Simulation summary

Task: estimate the r²SCAN result for GdMnSi (P4/nmm).
Answer: elastic constant (C11) 158 GPa, elastic constant (C12) 36.3 GPa, elastic constant (C13) 47.2 GPa, elastic constant (C33) 139 GPa, elastic constant (C44) 58.2 GPa and elastic constant (C66) 77.2 GPa

Q: What does r²SCAN give for monoclinic La(SeO3)F (P21/m, no. 11) (remark: elastically unstable)?
A: The elastic constant (C44) is 7.3 GPa, the elastic constant (C55) is 6.5 GPa, the elastic constant (C66) is 4.2 GPa, the elastic constant (C15) is -0.5 GPa, the elastic constant (C25) is -6.5 GPa and the elastic constant (C35) is -16.5 GPa.

Task: estimate the r2SCAN+rVV10 result for orthorhombic Ba2SrSnO (Imma, no. 74).
Answer: elastic constant (C11) 76.2 GPa, elastic constant (C12) 27.1 GPa, elastic constant (C13) 31.6 GPa, elastic constant (C22) 75.8 GPa, elastic constant (C23) 27.9 GPa and elastic constant (C33) 73.4 GPa

Q: What does r²SCAN give for Ag3InF8 (P1)?
A: The elastic constant (C11) is 30.9 GPa, the elastic constant (C12) is 25.4 GPa, the elastic constant (C13) is 24.8 GPa, the elastic constant (C22) is 51.6 GPa, the elastic constant (C23) is 33.6 GPa and the elastic constant (C33) is 84.2 GPa.